Computed values

[LAK on r2SCAN geometries] non-crystalline Ga-Zn oxide of metal composition Ga:Zn = 1:5, Zn atom (bonded to 4 O; 3.54 Å from the defect) at interstitial H (charge -1; as H on metal; nearest metals Zn at 1.6 Å, Zn at 1.8 Å, Zn at 3.1 Å, Zn at 3.2 Å and Ga at 3.3 Å) (remark: such values missed their lab check; a learned potential made the glass; usually not the lowest form at this charge; the sign means little, as η is near 1): electric quadrupole interaction constant C_Q(⁶⁷Zn) = 18.0 MHz
[LAK on r2SCAN geometries] amorphous Ga-Zn oxide (Ga:Zn = 1:1), Zn atom (with a share of the trapped electrons; neighbours O at 1.91 and 1.99 Å; nearest metal Ga at 2.35 Å; 4.66 Å from the defect) at interstitial H (charge -1; as a hydroxyl; nearest metals Ga at 2.5 Å, Zn at 2.6 Å, Zn at 2.7 Å, Ga at 2.7 Å and Ga at 3.6 Å) (remark: such values missed their lab check; a learned potential made the glass; metals trap two of the electrons; includes a lasting rearrangement of the glass): electric quadrupole interaction constant C_Q(⁶⁷Zn) = 40.5 MHz, ηQ = 0.38
[r2SCAN] a-InGaZnO (In:Ga:Zn = 2:1:1), Zn atom (bonded to 4 O; 3.38 Å from the defect) at an O vacancy holding one H (charge +1; as H on metal; the missing O was bonded to 1 In and 2 Ga; nearest metals Ga at 1.7 Å, Ga at 2.2 Å, In at 2.3 Å, In at 3.0 Å and Zn at 3.4 Å) (remark: such values missed their lab check; a learned potential made the glass): electric quadrupole interaction constant C_Q(⁶⁷Zn) = 22.8 MHz, ηQ = 0.88
[LAK on r2SCAN geometries] amorphous In-Ga-Zn oxide (In:Ga:Zn = 1:1:2), Zn atom (bonded to 4 O; 2.42 Å from the defect) at interstitial H (charge -1; as a hydroxyl; nearest metals Zn at 2.4 Å, In at 2.6 Å, In at 2.7 Å, Ga at 2.9 Å and Zn at 2.9 Å) (remark: such values missed their lab check; a learned potential made the glass; it may ionize in a larger cell; metals trap two of the electrons, and in HSE06 such forms are almost never as stable as charge +1; includes a lasting rearrangement of the glass): electric quadrupole interaction constant C_Q(⁶⁷Zn) = -16.6 MHz
[r2SCAN] non-crystalline In-Zn oxide of metal composition In:Zn = 1:1, Zn atom (bonded to 4 O; 2.95 Å from the defect) at an O vacancy holding two H (charge +2; as one H on metal and a hydroxyl; the missing O was bonded to 3 In; nearest metals In at 1.9 Å, In at 2.3 Å, In at 2.7 Å, Zn at 3.3 Å and Zn at 3.4 Å) (remark: such values missed their lab check; a learned potential made the glass; includes a lasting rearrangement of the glass): electric quadrupole interaction constant C_Q(⁶⁷Zn) = 49.4 MHz, ηQ = 0.15
[LAK on r2SCAN geometries] non-crystalline In-Zn oxide of metal composition In:Zn = 1:2, Zn atom (bonded to 5 O; 2.48 Å from the defect) at two interstitial H from a split H2 (charge 0; as one H on metal and a hydroxyl; the metals nearest to either H are Zn at 1.6 Å, Zn at 2.4 Å, Zn at 2.4 Å, Zn at 2.5 Å and In at 2.6 Å) (remark: such values missed their lab check; a learned potential made the glass): electric quadrupole interaction constant C_Q(⁶⁷Zn) = 22.6 MHz
[HSE06 on r2SCAN geometries] a-InGaZnO (In:Ga:Zn = 2:3:1), Zn atom (bonded to 4 O; to 3 O without the defect; 2.90 Å from the defect) at interstitial H (charge -1; as H on metal; nearest metals In at 1.7 Å, Zn at 2.7 Å, Zn at 2.9 Å, Ga at 3.3 Å and Ga at 3.8 Å) (remark: such values missed their lab check; a learned potential made the glass; usually not the lowest form at this charge; includes a lasting rearrangement of the glass): electric quadrupole interaction constant C_Q(⁶⁷Zn) = 32.2 MHz
[r2SCAN with semicore states] non-crystalline In-Zn oxide of metal composition In:Zn = 1:3, Zn atom (bonded to 4 O at 1.96 to 2.15 Å), quenched, defect-free, sample ID 6 (remark: such values missed their lab check; a learned potential made the glass): electric quadrupole interaction constant C_Q(⁶⁷Zn) = 39.7 MHz
[r2SCAN] non-crystalline Ga-Zn oxide of metal composition Ga:Zn = 1:2, Zn atom (bonded to 5 O; to 4 O without the defect; 3.69 Å from the defect) at an O vacancy (charge 0; the missing O was bonded to 3 Ga; nearest metals Ga at 1.4 Å, Ga at 1.7 Å, Ga at 2.4 Å, Zn at 3.4 Å and Zn at 3.7 Å) (remark: such values missed their lab check; a learned potential made the glass; includes a lasting rearrangement of the glass): electric quadrupole interaction constant C_Q(⁶⁷Zn) = -15.4 MHz, ηQ = 0.66
[HSE06 on r2SCAN geometries] non-crystalline In-Zn oxide of metal composition In:Zn = 1:5, Zn atom (bonded to 4 O; to 5 O without the defect; 3.90 Å from the defect) at interstitial H (charge -1; as H on metal; nearest metals Zn at 1.7 Å, Zn at 1.7 Å, Zn at 2.6 Å, In at 2.6 Å and In at 3.3 Å) (remark: such values missed their lab check; a learned potential made the glass; usually not the lowest form at this charge): electric quadrupole interaction constant C_Q(⁶⁷Zn) = -15.0 MHz
[HSE06 on r2SCAN geometries] non-crystalline Ga-Zn oxide of metal composition Ga:Zn = 2:1, Zn atom (bonded to 4 O; 2.88 Å from the defect) at interstitial H (charge -1; as a hydroxyl; nearest metals Zn at 2.3 Å, Ga at 2.4 Å, Zn at 2.9 Å, Ga at 2.9 Å and Ga at 3.1 Å) (remark: such values missed their lab check; a learned potential made the glass; metals trap two of the electrons; includes a lasting rearrangement of the glass): electric quadrupole interaction constant C_Q(⁶⁷Zn) = -27.1 MHz
[r2SCAN] non-crystalline In-Zn oxide of metal composition In:Zn = 2:1, Zn atom (bonded to 4 O; 3.53 Å from the defect) at an O vacancy holding one H (charge +1; as H on metal; the missing O was bonded to 3 In; nearest metals In at 1.7 Å, In at 2.0 Å, In at 3.3 Å, Zn at 3.5 Å and In at 3.6 Å) (remark: such values missed their lab check; a learned potential made the glass; includes a lasting rearrangement of the glass): electric quadrupole interaction constant C_Q(⁶⁷Zn) = 6.9 MHz, ηQ = 0.69